Simulation summary

compound & symmetry & method & softest zone-centre optic mode frequency (r²SCAN+U, negative when imaginary) [cm-1] & r2SCAN+U maximum zone-center phonon frequency without the nonanalytic correction [cm-1] & wavenumber of the softest cell-doubling mode from r²SCAN+U (negative when imaginary) [cm-1] & frequency of the most unstable phonon mode from r²SCAN+U (negative, or 0 if all modes are stable) [cm-1] & upper limit of the r²SCAN+U phonon spectrum [cm-1] & centroid of the r2SCAN+U phonon DOS [cm-1] \\
\hline
Li$_2$TiO$_3$ & #15 & r2SCAN+U, harmonic & 102 & 722 & 66 & 0 & 807 & 395 \\